DFT results

compound  symmetry  case  observed  method  remark  result
Mg₃Y₂Lu₂Co₂  P2/m  -  -  AM05  doubtful: it includes the strain energy of another functional's geometry  energy of mixing from Mg3Y4Co2 and Mg3Lu4Co2 in the P2/m structure 8.202 meV/atom
Zr3TiN4  I4/mmm  neutral H interstitial, 32-atom cell, from the pure elements  -  DFT (r2SCAN)  -  formation energy 1.6 eV
TiMo₃S₂Te₆  Pm  Bi-for-Mo substitution (next to 2 S and 4 Te), 1 in 6  -  r²SCAN+rVV10  -  density of states within about 0.4 eV of the Fermi level 0.555 states/eV per atom
Pd₂NiAu  P4/mmm  Zn-for-Au substitution, 1 in 8  -  DFT-PBEsol  -  lattice constant a 2.769 Å; lattice constant c 7.347 Å; mean distance from the doped site to its 12 nearest neighbours 2.776 Å; change in volume per atom -0.782 %
YScIn₂N₄  P2/m  -  -  HSEsol  -  theoretical widest gap near the Fermi level 2.793 eV; theoretical gap between filled and empty levels 2.793 eV
LaY₅Al₄(110) slab  P4/mmm  10.0 Å film  -  r²SCAN+SOC  -  work function 3.3 eV
InGa₃As₄  Pmm2  Ge-for-In substitution, 1 in 4  In0.25Ga0.75As (alloy, F-43m): band gap 1.18 eV (film, strained on GaAs, optical measurement)  hybrid DFT (HSE06)  -  theoretical widest gap near the Fermi level 0.711 eV; theoretical gap between filled and empty levels 0.000 eV
Mg₂IrInO₆  R3  Ru-for-Ir substitution, 1 in 4  -  DFT-PBEsol  not the ground state  substitution energy -0.8 eV
RuNi₄Al₅  P4/m  -  -  DFT-PBEsol  -  lowest optical phonon at the zone centre (negative if imaginary) 131.3 cm⁻¹
NbVRu₂(110) slab  P4/mmm  8.2 Å film  -  hybrid DFT (HSE06)  -  theoretical band gap 0.0 eV
In₂AlGa₅Te₄S₄  Cm  -  -  rVV10  -  energy of mixing from InGa3Te2S2 and InAl3Te2S2 in the P3m1 structure -13.89 meV/atom
BaSr₈As₆  R3̄  Sb-for-As substitution, 8.33% Sb  -  hybrid DFT (HSE06)  -  theoretical widest gap near the Fermi level 1.098 eV; theoretical gap between filled and empty levels 1.098 eV